We ran DFT-HSE06 on an In atom (bonded to 5 O at 2.09 to 2.33 Å; 3.8 Å from the defect's centre; 4.1 Å into the amorphous InGaZn4O7 from the interface) at a Zn vacancy with added H (charge +2; spin moment 1 μB; 2.5 Å into the amorphous InGaZn4O7 from the interface) in a stack of amorphous HfO2 on amorphous InGaZn4O7 (remark: one small model of the interface; includes a wider rearrangement of the stack; atoms move off their sites; the passivant doesn't stay bonded at the defect) and found that its intrinsic-atomic-orbital (IAO) charge of In (ground state) is 1.11 e.